Computed values

Formula & Symmetry & System & Method & Result \\
\hline
Hf3N2O3 & Cmcm & +2.25% uniaxial strain along [001], other dimensions held & DFT (PBE) & hole mass (harmonic mean over directions) 0.939 m_e; energy relative to the unstrained cell 6.325 meV/atom; uniaxial stress, positive in tension 6.521 GPa \\
PbSnF2Br2 & P4mm, No. 99 & at the lattice parameters of PbSnF2Cl2 & DFT-LDA & hole mass (harmonic mean over directions) 1.435 m_e \\